a-SiO2 with 4.1 surface OH sites per nm², band of the Si-O stretch of OH bonded to Si (mixed with the motion of the slab's own bonds; the lower in wavenumber of 2 such; one mode per cell) at the reacting site before the step O-H* + SiPh(OMe)3 → O-SiPh(OMe)2* + MeOH, 1.5 nm² cell / r²SCAN+rVV10 (remark: such values missed their lab check in r2SCAN+rVV10; one small patch, and a learned potential made the glass; less sure, as it couples to atoms that were held) / harmonic vibrational frequency 924 cm⁻¹ / harmonic frequency with H replaced by D 907 cm⁻¹
amorphous InGaZnO4 network, reaction Zn-O + HF → Zn-F + H-O of one molecule with one Zn-O bond, at one 2 Å bond picked for a low transition state, with the attacked Zn bonded to 4 O, and the leaving O to 1 Ga, 2 Zn and 1 In at angles of 111°, 120° and 122° to the bond / PBE0-D3(BJ) on r²SCAN+rVV10 geometries (remark: the same calculation in r2SCAN+rVV10 missed its lab check on reaction energies; a learned potential made the glass; other bonds change too; the search is unsure in glasses with a metal; the molecule falls apart with no barrier) / product-state energy with the free molecule plus empty glass as the zero of energy (negative = more stable) -0.31 eV